DFT results

compound	symmetry	case	theory	theoretical E_gap [eV]	observed
HfVO4	Cmmm	(010) surface, 6.6 Å film	HSEsol	1.53	-
PbCdSeTe	R3m	(11-20) surface, 6.4 Å film	r²SCAN+rVV10	1.95	-
CaHBr	P4/nmm	sheet, 2 layers	HSE06@PBE	5.53	-
monoclinic LiO₂Y(010) surface	P2₁/c	d_slab = 6.1 Å	HSE06@PBE	4.31	-
CGe	P6₃/mmc	-	rSCAN	0.59	-
CdS(112̄0) surface	P6₃/mmc	d_slab = 3.8 Å	DFT-PBE	1.91	bulk CdS (phase not stated): band gap 2.4 eV (bulk macrocrystals)
Se₅Te	P1	-	WC	0.70	-
ordered Hg₀.₅Zn₀.₅Se₀.₅Te₀.₅(112̄0) surface	P3m1	d_slab = 8.5 Å	r²SCAN+D4	1.52	-